Computed values

* A15 Ti3Ir (Pm-3n): DFT-r2SCAN largest local moment 0.34 Bohr magnetons, magnetization 0.07 T, absolute spin polarisation at the Fermi level 1 %, magnetic energy difference ΔE = E$_{other}$ − E$_{FM}$ (lowest-energy other order) -4 meV per magnetic atom
* rhombohedral Sr$_6$Co$_3$RuO$_{12}$ (#155): r2SCAN+U largest local moment 2.60 Bohr magnetons, magnetization 0.00 T, magnetic energy difference ΔE = E$_{other}$ − E$_{FM}$ (lowest-energy other order) -5 meV per magnetic atom
* V3Co3Ga2 (Pn-3m): DFT-r2SCAN largest local moment 1.04 Bohr magnetons, magnetization 0.32 T, absolute spin polarisation at the Fermi level 23 %, magnetic energy difference ΔE = E$_{other}$ − E$_{FM}$ (lowest-energy other order) 4 meV per magnetic atom
* Ba4Sr3Mg (P4/mmm): DFT-r2SCAN (remark: the magnetic order is undecided) largest local moment 0.12 Bohr magnetons, magnetization 0.01 T, absolute spin polarisation at the Fermi level 15 %
* monoclinic Rb$_2$Mn(HPO$_4$)(H$_2$PO$_4$)F$_2$ (#4): r2SCAN+U (remark: the magnetic order is undecided) largest local moment 3.28 Bohr magnetons, magnetization 0.21 T, magnetic energy difference ΔE = E$_{other}$ − E$_{FM}$ (lowest-energy other order) 0.0 meV per magnetic atom
* CaCo2Ni3 (Cmmm): DFT-r2SCAN largest local moment 1.94 Bohr magnetons, magnetization 0.71 T, absolute spin polarisation at the Fermi level 62 %, magnetic energy difference ΔE = E$_{other}$ − E$_{FM}$ (lowest-energy other order) 23 meV per magnetic atom
* O3-type NaCrS$_2$: DFT-r2SCAN (remark: the magnetic order is undecided) largest local moment 2.82 Bohr magnetons, magnetization 0.49 T, magnetic energy difference ΔE = E$_{other}$ − E$_{FM}$ (lowest-energy other order) 0.0 meV per magnetic atom [expt.: ordered moment = 2.48 μB (for Cr, powder neutron diffraction)]
* La2Co2O3S2 (I4/mmm): DFT-r2SCAN largest local moment 2.38 Bohr magnetons, magnetization 0.00 T, magnetic energy difference ΔE = E$_{other}$ − E$_{FM}$ (lowest-energy other order) -76 meV per magnetic atom